First-principles data

## (0001)-oriented rhombohedral InHf4Sn2N3 surface (space group R-3m)
r2SCAN results
E_surf: 0.5 J m-2

## (121)-oriented orthorhombic carbon surface (space group Immm)
r²SCAN+rVV10 results
E_surf: 0.1 J m-2
expt.: C (graphite, P63/mmc): mean surface energy 0.11 J/m² (powder)

## orthorhombic MnCoSi (space group Pnma)
r2SCAN results
rigidity modulus: 93 GPa
E: 236 GPa

## ScTaC2 (space group R-3m), (10-14) surface
r2SCAN results
adsorption energy of intact CH4 (r²SCAN): -0.13 eV

## triclinic Sc2HfO5 (space group P-1)
r2SCAN results
cell volume per atom: 12 A^3/atom

## orthorhombic MnNi12Si12 (space group Pmmm)
r2SCAN results
cell volume per atom: 12 A^3/atom

## La2UO6 (space group Immm)
r2SCAN results
calculated density: 7.99 g/cc
decomposition energy ΔE_d (compound minus competing phases): -50 meV atom⁻¹
cohesive energy per atom: 7.05 eV atom⁻¹

## orthorhombic SrSc7Se4S4 (space group Pmmm)
r2SCAN results
calculated density: 4.39 g/cc
cohesive energy per atom: 5.20 eV atom⁻¹
density of states at the Fermi energy: 0.582 per eV per atom

## tetragonal Ni4Th3O4 (space group I4/mmm)
r2SCAN results
remark: the magnetic order is undecided
net spin moment: 0.1 μ_B/atom

## orthorhombic HfBi2 (space group Pnnm)
r²SCAN+rVV10 results
E_f: -0.2 eV atom⁻¹

## Zr3SiO8 (space group I-42m)
an optimally tuned hybrid with spin-orbit coupling results
calculated VBM–CBM gap: 6.2 eV

## orthorhombic Ni2Mn2Th5N9 (space group Immm)
r²SCAN+rVV10 results
net spin moment: 0.0 μ_B/atom

## LiCuAl (space group P3m1), (01-12) surface
r2SCAN results
E_surf: 1.1 J m-2

## Sc3V2Mn4N3 (space group I4/mmm)
r2SCAN results
cell volume per atom: 13 A^3/atom

## tetragonal W3P (space group P4/nmm)
r2SCAN results
calculated density: 16.16 g/cc
cohesive energy per atom: 6.93 eV atom⁻¹
density of states at the Fermi energy: 0.417 per eV per atom

## orthorhombic KLiCuTaS4 (space group Ama2)
r2SCAN results
B_0: 18 GPa

## ScPd7 (space group Cmmm)
r2SCAN results
E_f: -0.5 eV atom⁻¹

## monoclinic vanadium antimonate (space group C2/c)
the RPA on parting layers (on PBEsol's orbitals, with r²SCAN+rVV10's spacing and relaxation) results
exfoliation energy per unit area at the RPA level: 29.4 meV/Å²

## CdAl2SiP4 (space group Cmc21)
r2SCAN results
cell volume per atom: 21 A^3/atom

## orthorhombic ordered Cs0.5Rb0.5Sc2Hf3N6 (space group Pmma)
r2SCAN results
rigidity modulus: 105 GPa
E: 262 GPa

## monoclinic strontium ferrate(VI) (space group P21/c)
r2SCAN results
B_0: 62 GPa

## orthorhombic Ho2PdSn6 (space group Cmmm)
r2SCAN results
B_0: 70 GPa

## trigonal Ca2YTh3Sb6 (space group P-31m)
r2SCAN results
average energy of a set of vacancies: 2.37 eV

## NiAs-type magnesium polonide
r²SCAN+rVV10 results
cell volume per atom: 28 A^3/atom